Simulation summary

adsorbed CCHCHCC splitting into adsorbed CHCHC and C2 on the η2-CuAl(001) slab (Al/Cu-terminated, axes b < c < a) by rev-vdW-DF2 -> r‡(C–C), breaking bond 2.19 Å, transition-state imaginary-mode wavenumber with immobile slab atoms, sign dropped 247 cm^-1, Bader charge on the adsorbate in the transition state (net) -3.80 e, ZPE correction to E$_a$,fwd -0.09 eV